Computed values

rhombohedral Hg₂PCl [R3m, No. 160] was studied in PBE+D3(BJ), where its volumetric mass density equals 6.823 g/cm^3, its mean nearest-neighbour distance equals 2.554 Å, its a-axis lattice constant equals 4.315 Å, its lattice constant c equals 21.17 Å and its average Cl-site bond length (4 nearest neighbors) equals 2.888 Å.
Within GGA-PBE, monoclinic YAl₃O₆ [C2/m, No. 12] is found to have a volumetric mass density of 3.780 g/cm^3, a mean nearest-neighbour distance of 1.845 Å, an a-axis lattice constant of 10.78 Å, a b of 3.287 Å, a lattice constant c of 6.934 Å and a lattice parameter β (conventional cell) of 108.1 °.
Within LDA, cubic CsTlF₃ [Fm3̄m, No. 225] (+1% biaxial strain in the (001) plane) is found to have a volumetric mass density of 6.363 g/cm^3, a mean nearest-neighbour distance of 2.423 Å, a minimum first-shell distance around Cs of 3.311 Å, a maximum distance from Cs to its first-shell neighbors of 3.334 Å and a strain component in the direction normal to (001) of -0.493 %.
rhombohedral TaTe₂ [R3m, No. 160] was studied in PBE+D3(BJ), where its volumetric mass density equals 9.436 g/cm^3, its mean nearest-neighbour distance equals 2.788 Å, its a-axis lattice constant equals 3.636 Å, its lattice constant c equals 20.11 Å and its average Te-site bond length (3 nearest neighbors) equals 2.789 Å. In the lab, TaTe2 (C2/m) shows a density of 9.4 g/cm³.